Calculated properties

| Formula | Symmetry | Case | Method | Remark | Density of states N(E) averaged over approximately EF ± 0.2 eV [states/eV per atom] |
|---|---|---|---|---|---|
| Se | C2/m, #12 | at 3 GPa | LDA | doubtful | 0.261 |